Simulation summary

KTlCl2 [P4/mmm]; SevenNet-l3i5 (machine-learned potential); mixing enthalpy with respect to Fm$\bar{3}$m KCl and Fm$\bar{3}$m TlCl -8.813 meV per atom